crystal, symmetry, case, method, length of the shortest C–N bond at the defect center [Å], mean B–N distance (defect B to 3 N neighbours) [Å], net spin magnetic moment [μ_B]
β-Si3N4, P6_3/m, "complex of B at the Si position and C at the Si position, charge 0, C1 symmetry", r2SCAN, 1.343, 1.570, 1